DFT results

## intermetallic Nb2VW9 (#71)
r²SCAN results
remark: doubtful: the average over energy may be far from the value at the Fermi level itself, and can even change the other way
density of electronic states g(E) within roughly 0.4 eV on either side of the Fermi level: 0.415 states/eV per atom

## PbGeSe3 (#10)
SCAN+rVV10 results
density of electronic states g(E) within roughly 0.4 eV on either side of the Fermi level: 0.457 states/eV per atom

## Hf2NbSb (P4/mmm)
LDA results
density of electronic states g(E) within roughly 0.4 eV on either side of the Fermi level: 0.701 states/eV per atom

## tungsten titanium molybdenum sulfide WTiMo2S8 (#156)
optB88-vdW results
density of electronic states g(E) within roughly 0.4 eV on either side of the Fermi level: 0.143 states/eV per atom

## barium lanthanum germanide BaLaGe2 (#63)
PBEsol+D3(BJ) results
density of electronic states g(E) within roughly 0.4 eV on either side of the Fermi level: 0.694 states/eV per atom

## intermetallic IrSn2 (#225)
TM results
density of electronic states g(E) within roughly 0.4 eV on either side of the Fermi level: 0.432 states/eV per atom

## C54 TiSi2 (#70)
r²SCAN results
density of electronic states g(E) within roughly 0.4 eV on either side of the Fermi level: 0.336 states/eV per atom

## FeNiAl2 (P4/mmm)
PBEsol results
density of electronic states g(E) within roughly 0.4 eV on either side of the Fermi level: 0.665 states/eV per atom